Computed values

crystal & space group & case & functional & remark & mean electron effective mass [electron masses] \\
\hline
molybdomenite (lead(II) selenite) & - & - & LDA & - & 0.50 \\
monoclinic Sb4SeS3I4 & Pm & - & PBE+D3(BJ) & - & 0.42 \\
tialite (dialuminium titanium pentaoxide) & - & - & AM05+U & - & 2.69 \\
WMo3S8 & Cm & - & LDA & - & 0.72 \\
trigonal Ga6P5N & P31m & - & PBE & - & 0.11 \\
rhombohedral BiSbSeTe2 & R3m & - & GLLB-SC & doubtful: the gap is so narrow that the bands may be inverted & 0.15 \\
monoclinic BiSbSTe2 & Pm & - & r2SCAN & doubtful & 0.28 \\
rhombohedral cadmium metastannate & - & - & PBEsol & - & 0.16 \\
rhombohedral CdMgAlGa3O8 & R3m & - & PBEsol & - & 0.26 \\
In4AlGaP4As2 & C222 & - & PBEsol & - & 0.06 \\
monoclinic Hf3S5Se & Cm & 2D sheet, 1 layer & rVV10 & doubtful & 0.40 \\
monoclinic Ge3SnSi2N8 & Pm & - & PBEsol & - & 0.31 \\
monoclinic ordered Sn0.5Ge0.5Se & P2_1/m & 2D sheet, 3 layers & rev-vdW-DF2 & - & 0.20 \\
orthorhombic GaAl3Sb2As2 & Amm2 & - & revPBE & doubtful & 0.08 \\
monoclinic BiSb3Se2Te4 & Pm & - & PBE & - & 0.13 \\
3R-moly disulfide & R3m & 2D sheet, 4 layers & LDA & - & 0.70 \\